We ran DFT-HSE06 on tetragonal Al3B2P5 (space group I-4m2, No. 119) (at the lattice parameters of Al3B2As5) and found that its calculated band gap E_g is 1.65 eV.
When rhombohedral Nb2CS2 (space group R-3m, No. 166) (uniaxially strained by -0.8% along [11-20]) is calculated with mBEEF, the calculated band gap E_g is 0.00 eV. Experiment gives unstrained Nb2CS2 (MXene) a band gap of 0 eV (a metal, no gap).